Simulation summary

first transition state in the aqueous cleavage of the Si-O bond of Si(CH3)2F-OSiH3 (a cluster model of a low-k organosilicate) by acid hydrolysis with H3O⁺, 3 further explicit waters, etchant at 1 mol/L, associative path; at this point: Si-O forms and 2 H transfers; B3LYP-D4/C-PCM; Si–O(leaving group) distance 1.865 Å; magnitude of the imaginary frequency ν‡ 252 cm^-1; length of the forming Si–O bond 2.059 Å; bond angle between the attacking and departing groups 171 °
180° wall between polar domains on the (21-30) plane of wurtzite Al0.417Ga0.583N, IDB* wall with one kink per 2.5 unit cells, moving by kink propagation, one random alloy configuration with 216 sites; r2SCAN+rVV10; a (single domain) 3.144 Å; monodomain lattice parameter c 5.099 Å
monoclinic ZrO2, O_i, energetically preferred configuration in each charge state; r2SCAN (remark: not checked against measurements); ΔV_rel (q = +2, EF = EV) 3.8 Å³; V_rel (q = +2, EF = CBM) 4.0 Å³; biaxial strain coefficient of the formation energy ((001) plane, tensile strain positive) in charge state +2, Fermi energy at the valence-band maximum -71 meV/%; first derivative of the defect formation energy with respect to tensile strain, [100] uniaxial stress, q = +2, Fermi level pinned at the top of the valence band 13 meV/%
gaseous PtS2⁺, quartet, rearranged, cation of: platinum disulfide; ωB97M-V//ωB97X-D3(BJ) (remark: the doublet is spin-contaminated, so the true gap may differ much; a ground state's spin is unsure); change in electronic energy from quartet to doublet 0.35 eV
SiH* dissociation to H* + Si* over Si-terminated NbSi2(10-12); rev-vdW-DF2; transition-state Si–H bond length for the bond being broken 1.95 Å; absolute value of the transition-state imaginary frequency, frozen slab 450 cm^-1; Bader charge on the adsorbate in the transition state (net) -0.40 e; ZPVE correction to the forward barrier height -0.08 eV
wurtzite GaN (space group #186), W_Ga; r2SCAN with HSE06 band edges (remark: a further charge may be stable); highest stable charge state 3 e; minimum stable charge state 0.00 e
3R-MoS2 (space group #160), B_i, using elemental reference phases for the atomic chemical potentials; HSE06 (remark: a lower state may be missing; not checked against measurements); defect formation energy at mid-gap 3.44 eV; equilibrium charge state for a mid-gap Fermi level -1 e; formation energy in the +1 charge state with the Fermi level at the valence band maximum 3.05 eV; formation energy in the 0 charge state with the Fermi level at the valence band maximum 3.54 eV; formation energy in the -1 charge state with the Fermi level at the valence band maximum 4.10 eV
cleavage of the B(NH3)–H bond in gas-phase BH(NH3); CCSD(T)//ωB97X-D3(BJ) (remark: not checked against measurements; a ground state's spin is unsure; spin-contaminated); BDE(0 K) 3.54 eV
free-standing (111) slab of polar orthorhombic (Pca21) HfO2 with 5 cation layers, polar axis along c, 3 H2O adsorbed on each surface and 1 H⁺ transferred from the positive to the negative surface per 45 Å² cell; r2SCAN+rVV10 (remark: not checked against measurements; sensitive to the arrangement of H); electron potential energy in vacuum outside the positive polar surface minus that outside the negative one 0.96 eV; ionisation potential shift relative to the clean slab (measured from the bulk valence band maximum, averaged over the two faces) -0.83 eV
3C-SiC, Hf_C; r2SCAN; r_min(Hf–Si), charge state q = +4 2.38 Å; hafnium displacement from the lattice site in the +4 charge state 1.11 Å; r_min(Hf–C), charge state q = +3 2.16 Å; hafnium displacement from the lattice site in the +3 charge state 1.30 Å; r_min(Hf–C), charge state q = +2 2.16 Å; hafnium displacement from the lattice site in the +2 charge state 1.32 Å
O atom adsorbed on the clean Ru(0001) surface, 0.99 adsorbates per nm²; vdW-DF2; minimum O-Ru distance between adsorbate O and surface Ru 2.04 Å
non-crystalline In-Zn oxide of metal composition In:Zn = 1:1, Zn atom (neighbours O at 2.03, 2.05, 2.06 and 2.08 Å; H at 1.82 Å; nearest metal Zn at 2.97 Å; 1.82 Å from the defect) at interstitial H (charge 0; as H on metal; nearest metals Zn at 1.8 Å, Zn at 1.8 Å, Zn at 2.9 Å, Zn at 3.1 Å and In at 3.6 Å); HSE06 on r2SCAN geometries (remark: a learned potential made the glass; the isotropic part lacks core polarization; this form is never the stable one in HSE06); zinc-67 isotropic hyperfine constant -46.7 MHz; principal ⁶⁷Zn HFCC (smallest in magnitude) -34.7 MHz; principal ⁶⁷Zn HFCC (middle in magnitude) -46.2 MHz; zinc-67 principal hyperfine parameter A of largest magnitude -59.1 MHz